Computed values

r2SCAN on HSE06 geometries run on monoclinic Ga2O3, Ga-site Cr, charge 0, spin 3/2, on the Ga site with 6 O at a mean 2.00 Å, about Cs symmetry, nucleus: Ga with 4 O at 1.83 to 1.86 Å, 3.3 Å from the atom with the most spin finished: quadrupole coupling eQVzz/h of ⁶⁹Ga = 15.1 MHz, net spin on the atom (in its Voronoi cell) = 0.003 electrons
HSE run on wurtzite GaN (space group P63mc), N self-interstitial, charge 0, spin 1/2, about Cs symmetry, nucleus: Ga with 4 N at 1.90 to 1.93 Å, 1.9 Å from the atom with the most spin finished: quadrupole coupling eQVzz/h of ⁶⁹Ga = 13.8 MHz, field-gradient asymmetry η = 0.88, net spin on the atom (in its Voronoi cell) = 0.004 electrons, net s spin on the atom (in its PAW sphere) = -0.004 electrons, net p spin on the atom (in its PAW sphere) = -0.008 electrons, net d spin on the atom (in its PAW sphere) = 0.009 electrons